Computed values

Calculations on Li2PdIn (F-43m) with r2SCAN meta-GGA yield a lowest optical phonon frequency at Γ (imaginary shown as negative) of 135.7 cm^-1.
Calculations on Cs2AgLaCl6 (Fm-3m) with PBEsol+D3(BJ) (remark: doubtful: it includes the strain energy of another functional's geometry) yield a ΔHf of -1.98 eV atom⁻¹.